{"formula": "hexagonal Al5C3N", "sg": "P63mc", "case": "at 600 K", "xc": "r2SCAN meta-GGA", "a-axis lattice thermal conductivity [W/(m·K)]": 13, "lattice thermal conductivity along the b axis [W/(m·K)]": 13, "c-axis phonon thermal conductivity k_ph [W/(m·K)]": 8.9}
{"formula": "Ba2Ca2P2O", "sg": "I4/mmm", "case": "at 300 K", "xc": "r²SCAN+rVV10", "50% thermal conductivity accumulation frequency [cm-1]": 47, "90% thermal conductivity accumulation frequency [cm-1]": 212}
{"formula": "Sr3RuO6", "sg": "P1", "xc": "r2SCAN meta-GGA", "shortest Ru–O bond length [Å]": 1.79, "shortest Sr–O bond length [Å]": 2.31}
{"formula": "T2-Al2MgC2", "sg": "P-3m1", "case": "at 600 K", "xc": "r2SCAN meta-GGA", "percentage ratio of third-order to harmonic forces under classical thermal sampling": 18, "Γ_4ph as a percentage of Γ_total for heat-carrying phonons": 14, "tunnelling contribution as a percentage of thermal conductivity": 7}
{"formula": "tetragonal Al2SiTe", "sg": "I-42d", "case": "at 300 K", "xc": "r²SCAN+rVV10", "a-axis lattice thermal conductivity [W/(m·K)]": 17, "lattice thermal conductivity along the b axis [W/(m·K)]": 17, "c-axis phonon thermal conductivity k_ph [W/(m·K)]": 15}
{"formula": "rhombohedral IrSF", "sg": "R3m", "xc": "r²SCAN+rVV10", "vibrational contribution to the free energy at 50 K [meV/atom]": 49, "vibrational contribution to the free energy at 100 K [meV/atom]": 46, "vibrational contribution to the free energy at 200 K [meV/atom]": 34, "vibrational contribution to the free energy at 298 K [meV/atom]": 12, "vibrational contribution to the free energy at 600 K [meV/atom]": -93, "vibrational contribution to the free energy at 1000 K [meV/atom]": -291}
{"formula": "BaTb2ZnO5", "sg": "Pnma", "xc": "r2SCAN meta-GGA", "maximum polar-mode LO frequency ω_LO [cm-1]": 601}
{"formula": "Mg3Sb2", "sg": "P-3m1", "case": "holes", "xc": "HSE06 + SOC", "peak τ-scaled power factor σS²/τ at 600 K under the constraint abs(S) ≥ 100 μV K⁻¹ [×10¹⁰ W/(m K² s)]": 8.8, "peak τ-scaled power factor σS²/τ at 900 K under the constraint abs(S) ≥ 100 μV K⁻¹ [×10¹⁰ W/(m K² s)]": 17}
{"formula": "θ-alumina", "xc": "r2SCAN meta-GGA", "large-polaron binding energy for holes [meV]": 480, "Fröhlich polaron binding energy E_p (electron) [meV]": 159}
{"formula": "Cd2SnO4", "sg": "Pbam", "case": "holes", "xc": "r²SCAN + SOC", "remark": "The undoped crystal's own electrons and holes change the coefficient by 10 μV/K or more up to 10¹⁸ per cm³ at 900 K, and the second set's often at heavier doping and lower temperature too. Those values hang on the gap, and on giving electrons and holes the same relaxation time. r2SCAN usually makes a gap too narrow. HSE06 gives these bands a gap of 2.05 eV", "peak τ-scaled power factor σS²/τ at room temperature [×10¹⁰ W/(m K² s)]": 23, "peak τ-scaled power factor σS²/τ at 600 K [×10¹⁰ W/(m K² s)]": 36, "peak τ-scaled power factor σS²/τ at 900 K [×10¹⁰ W/(m K² s)]": 40}
{"formula": "dolomite-type CaSnB2O6", "xc": "r2SCAN meta-GGA", "position of the strongest Raman peak [cm-1]": 445, "% of total integrated Raman intensity in the dominant peak": 67, "scattering efficiency per unit path length and solid angle of the strongest Raman peak [×10⁻⁹ per cm per sr]": 110, "Raman efficiency summed over all modes [×10⁻⁹ per cm per sr]": 170, "average electronic dielectric constant": 3.09}
{"formula": "monoclinic ordered CdSiAs0.5P1.5", "sg": "C2", "case": "at 300 K", "xc": "r2SCAN meta-GGA", "κ_L [W/(m·K)]": 10, "phonon thermal conductivity of the isotopically pure crystal [W/(m·K)]": 10, "κ_lat (grain size 100 nm) [W/(m·K)]": 3.2, "lattice thermal diffusivity [mm²/s]": 6.1, "volumetric specific heat at constant volume [MJ/(m³ K)]": 1.64, "heat-capacity-weighted anharmonic phonon linewidth as a percentage of frequency": 0.94}
{"formula": "KHg(CN)2I", "sg": "Cmcm", "xc": "r²SCAN+rVV10", "vibrational contribution to the free energy at 50 K [meV/atom]": 66, "vibrational contribution to the free energy at 100 K [meV/atom]": 60, "vibrational contribution to the free energy at 200 K [meV/atom]": 36, "vibrational contribution to the free energy at 298 K [meV/atom]": 3, "vibrational contribution to the free energy at 600 K [meV/atom]": -136, "vibrational contribution to the free energy at 1000 K [meV/atom]": -375}
{"formula": "monoclinic Mn4Ca5O9", "sg": "Cm", "xc": "r²SCAN+U", "vibrational contribution to the free energy at 50 K [meV/atom]": 53, "vibrational contribution to the free energy at 100 K [meV/atom]": 51, "vibrational contribution to the free energy at 200 K [meV/atom]": 42, "vibrational contribution to the free energy at 298 K [meV/atom]": 23, "vibrational contribution to the free energy at 600 K [meV/atom]": -71, "vibrational contribution to the free energy at 1000 K [meV/atom]": -255}
{"formula": "rhombohedral LaSb5O12", "sg": "R-3m", "case": "at 300 K", "xc": "r2SCAN meta-GGA", "percentage ratio of third-order to harmonic forces under classical thermal sampling": 15, "Γ_4ph as a percentage of Γ_total for heat-carrying phonons": 3, "tunnelling contribution as a percentage of thermal conductivity": 5}
{"formula": "cubic lead diselenide", "sg": "Pa-3", "case": "hole carriers", "xc": "r²SCAN + SOC", "remark": "The undoped crystal's own electrons and holes change the coefficient by 10 μV/K or more up to 10¹⁸ per cm³ at 300 K, up to 10¹⁹ at 600 K and up to 10¹⁹ at 900 K, and the second set's often at heavier doping and lower temperature too. Those values hang on the gap, and on giving electrons and holes the same relaxation time. r2SCAN usually makes a gap too narrow. HSE06 gives these bands a gap of 0.32 eV", "thermopower S with 1e+18 carriers/cm³ at room temperature [uV/K]": 298, "thermopower S with 1e+19 carriers/cm³ at room temperature [uV/K]": 151, "thermopower S with 1e+20 carriers/cm³ at room temperature [uV/K]": 55}